Computed values

According to WC, a neutral Al vacancy in AlSb (space group I-4m2) (under +1.6% of biaxial strain in the (001) plane, 54-atom cell) (remark: doubtful: the moment doesn't fit the electron count, so bands are partly filled on this k-mesh) has a net magnetic moment of the simulation cell (spin only) of 0.739 μ_B and a maximum local spin moment of 0.102 μ_B.
At the DFT-PBEsol level, a substitutional platinum impurity at the nickel site (next to 8 Ni and 4 Si) in Ni₆GaSi (nickel gallium silicide) (space group P4/mmm) (x_Pt = 8.33%) shows a net magnetic moment of the simulation cell (spin only) of 1.214 μ_B and a maximum local spin moment of 0.119 μ_B.
According to DFT-PBE, a substitutional antimony impurity at the zinc site (site 2 of 2) in CdZnTe₂ (cadmium zinc telluride) (space group P1) (1/8 substitution) has a net magnetic moment of the simulation cell (spin only) of 0.999 μ_B and a maximum local spin moment of 0.257 μ_B.
At the DFT-PBE level, C substituting for N (4-fold site) in AlBN2 (space group Pm) (1 in 16) shows a net magnetic moment of the simulation cell (spin only) of 1 μ_B and a maximum local spin moment of 0.520 μ_B.
At the DFT-PBE level, a substitutional carbon impurity at the nitrogen site (next to 6 In) in ScInYN₃ (scandium indium yttrium nitride) (space group P-3m1) (x_C = 5.56%) (remark: doubtful: the moment doesn't fit the electron count, so bands are partly filled on this k-mesh) shows a net magnetic moment of the simulation cell (spin only) of 0.876 μ_B and a maximum local spin moment of 0.289 μ_B.
At the DFT-PBE level, Fe substituting for Zr in cubic BaZrO3 (space group Pm-3m) (1 in 8) shows a net magnetic moment of the simulation cell (spin only) of 4 μ_B and a maximum local spin moment of 3.237 μ_B.
At the DFT-r2SCAN level, a substitutional copper impurity at the cobalt site in PtCoO₂ delafossite (x_Cu = 25%) (remark: doubtful) shows a net magnetic moment of the simulation cell (spin only) of 1.674 μ_B.
According to DFT-PBE, a neutral vacancy on the sodium sublattice (site 3 of 4) in Na₆Cl₅Br (space group P2/m) (simulation box of 24 atoms) has a net magnetic moment of the simulation cell (spin only) of 1.001 μ_B and a maximum local spin moment of 0.175 μ_B.
At the DFT-PBEsol level, Cu substituting for Co in CoAl2O4 (space group Fd-3m) (1 in 8) (remark: doubtful: the moment doesn't fit the electron count, so bands are partly filled on this k-mesh) shows a net magnetic moment of the simulation cell (spin only) of 2.646 μ_B and a maximum local spin moment of 2.354 μ_B.
According to r²SCAN+D4, a neutral vacancy on the gallium sublattice (site 3 of 3) in InGa₃Al₂N₆ (indium gallium aluminum nitride) (space group Cm) (simulation box of 36 atoms) has a net magnetic moment of the simulation cell (spin only) of 3 μ_B and a maximum local spin moment of 0.530 μ_B.
According to DFT-r2SCAN, a substitutional bismuth impurity at the lead site in Pb₂ZrTiO₆ (lead zirconium titanium oxide) (space group Pmm2) (x_Bi = 25%) has a net magnetic moment of the simulation cell (spin only) of 0.959 μ_B and a maximum local spin moment of 0.437 μ_B.
At the PBE+D3 level, a substitutional zinc impurity at the copper site in Cu₂AlGaO₄ (copper aluminum gallium oxide) (space group P-3m1) (1/8 substitution) (remark: doubtful) shows a net magnetic moment of the simulation cell (spin only) of 0.000 μ_B and a maximum local spin moment of 0.000 μ_B.
At the RPBE level, a neutral vacancy on the silicon sublattice (site 1 of 2) in LuSi₂TaO₈ (space group I-4) (simulation box of 24 atoms) shows a net magnetic moment of the simulation cell (spin only) of 4 μ_B and a maximum local spin moment of 0.693 μ_B.
According to RPBE, Ti substituting for Al in MgInAlO4 (space group R3m) (1 in 4) (remark: doubtful: the moment doesn't fit the electron count, so bands are partly filled on this k-mesh) has a net magnetic moment of the simulation cell (spin only) of 0.512 μ_B and a maximum local spin moment of 0.429 μ_B.
At the WC level, a substitutional platinum impurity at the chromium site in CdCr₂S₄ thiospinel (x_Pt = 12.5%) (remark: doubtful: the moment doesn't fit the electron count, so bands are partly filled on this k-mesh) shows a net magnetic moment of the simulation cell (spin only) of 20.11 μ_B and a maximum local spin moment of 2.850 μ_B.
According to DFT (LDA), N substituting for O (site 2 of 6) in TiSiO4 (space group P2) (1 in 24) has a net magnetic moment of the simulation cell (spin only) of 1 μ_B and a maximum local spin moment of 0.859 μ_B.
At the LDA+U level, neutral copper in an interstitial position in Sr₂MnO₄ (strontium manganese oxide) (space group I4/mmm) (simulation box of 28 atoms) shows a net magnetic moment of the simulation cell (spin only) of 0.997 μ_B and a maximum local spin moment of 3.391 μ_B.
According to WC, a neutral Mg vacancy (site 1 of 2) in Mg4GeSiO8 (space group P3m1) (28-atom cell) has a net magnetic moment of the simulation cell (spin only) of 2 μ_B and a maximum local spin moment of 0.356 μ_B.
According to DFT-PBEsol, a substitutional calcium impurity at the potassium site in KNiPS₄ (space group P4₂/mnm) (1/4 substitution) (remark: doubtful: the moment doesn't fit the electron count, so bands are partly filled on this k-mesh) has a net magnetic moment of the simulation cell (spin only) of 0.777 μ_B and a maximum local spin moment of 0.172 μ_B.
At the DFT-r2SCAN level, a substitutional arsenic impurity at the oxygen site (site 2 of 2) in SiO₂ (space group P6₃22) (1/24 substitution) shows a net magnetic moment of the simulation cell (spin only) of 1 μ_B and a maximum local spin moment of 0.309 μ_B.
At the DFT-PBE level, neutral lithium in an interstitial position in zinc-blende GeC (space group F-43m) (simulation box of 54 atoms) (remark: doubtful) shows a net magnetic moment of the simulation cell (spin only) of 0.239 μ_B and a maximum local spin moment of 0.001 μ_B.
At the DFT-PBEsol level, a neutral Ga vacancy in GaAlN2 (space group P3m1) (36-atom cell) shows a net magnetic moment of the simulation cell (spin only) of 2.999 μ_B and a maximum local spin moment of 0.409 μ_B.
According to r²SCAN+rVV10, a neutral vacancy on the barium sublattice in Ba₂TiPbO₆ (barium titanium lead oxide) (space group P4mm) (simulation box of 30 atoms) has a net magnetic moment of the simulation cell (spin only) of 0.000 μ_B and a maximum local spin moment of 0.619 μ_B.
At the DFT-PBE level, a substitutional iodine impurity at the selenium site in Tl₃AsSe₃ (space group R3m) (1/12 substitution) shows a net magnetic moment of the simulation cell (spin only) of 1 μ_B and a maximum local spin moment of 0.175 μ_B.